According to r2SCAN+rVV10, with independent particles, Cu3GeS4 [P-43m] has a film extinction coefficient at 193 nm of 1.61 and a film refractive index at 193 nm of 2.29.
At the r²SCAN level, ScInO3 [R-3] shows a volume per atom of 12.2 Å³ per atom.